system of one Br atom and a single unsupported 1H-MoS2 sheet without defects by r2SCAN+rVV10 (remark: bonds of the sheet break open; new bonds form within the sheet; the top may be in a higher spin state; the atom probably desorbs more easily than it passes) -> ΔE_ZPE for permeation through the sheet, starting from the adsorption site 0.02 eV
one F atom on free-standing graphene with a six-atom hole (one ring) whose 6 rim atoms each carry one F by r2SCAN+rVV10 (remark: the atom probably desorbs more easily than it passes; changing places with one of the sheet's atoms may be far easier; changing places with one of the sheet's atoms is probably far easier) -> ΔE_ZPE for permeation through the sheet, starting from the adsorption site -0.03 eV